First-principles data

Hf3ZrNb2N6 (space group P3m1), +2.4% biaxial strain in the (0001) plane / PET-OMat-S (machine-learned potential) / mean atomic volume: 12 Å^3/atom
ThCr2Si2-type BaPd2As2 / revPBE / mean atomic volume: 23 Å^3/atom
rock-salt TiN (space group Fm-3m) / GGA-PBEsol / DOS within ~0.2 eV of EF: 0.400 states/eV per atom / mean Fermi velocity ⟨vF⟩: 7.373 10⁵ m/s / GH: 200.3 GPa / aggregate Young's modulus Y (VRH): 492.1 GPa / C11: 642.9 GPa / C12: 131.6 GPa; vs experiment: shear modulus 173 GPa (Brillouin scattering), Young's modulus 345 GPa, C11 631 GPa (cubic), C12 165 GPa (cubic)
rock salt PbSe, uniaxial ε_[110] = +1.6%, ε⊥ = 0 / PET-MAD-S 1.6 (machine-learned potential) / lowest optical-branch frequency at the BZ center (negative for an imaginary mode): 27.43 1/cm
Al1 O3 Sc1 (space group #8), uniaxially strained by -2.4% along [100] / r²SCAN / maximum distance from Al to its first-shell neighbors: 2.025 Å / mean transverse normal strain: 0.674 %
Bi1 O4 P1 Se4 Ta2 (space group #8) / GGA-PBE / mean atomic volume: 23 Å^3/atom
P2 Pt1 Se6 Sn1 (space group #5), uniaxially strained by +1% along [001] / GW (G0W0@PBE) / calculated minimum direct energy gap: 1.340 eV
Mo1 Ru1 Si1 (space group #216) / r²SCAN / lowest optical-branch frequency at the BZ center (negative for an imaginary mode): 225.2 1/cm